First-principles data

At the harmonic transition-state theory on RPBE//rev-vdW-DF2 level, Al(C₂H₅)(ad) + H(ad) → Al(ad) + C₂H₆(ad) on Al/Ru-terminated RuAl(110) shows a log10 of the forward rate coefficient in s⁻¹ per surface site at 200 °C, for unit coverages of the reactants of -7.4, a log10 of the forward rate coefficient in s⁻¹ per surface site at 300 °C, for unit coverages of the reactants of -3.8, a log10 of the forward rate coefficient in s⁻¹ per surface site at 400 °C, for unit coverages of the reactants of -1.3 and a log10 of the reverse rate coefficient in s⁻¹ per surface site at 300 °C, for unit coverages of the reacting species of 1.8.